Simulation summary

Task: estimate the HSE06 on r2SCAN geometries result for the O knock-on in cubic magnesium monoxide (Fm-3m) (individual trajectory, 184-atom cell, T = 0 K, struck atom bound to 6 Mg atoms and given 74 eV of kinetic energy, directed about 3° from [211] and 33° from the direction of a bonding partner, Mg atom 1.8 Å forward along the recoil axis at a lateral offset of 1.1 Å) (remark: not checked against measurements).
Answer: stored energy of the relaxed damage 9.68 eV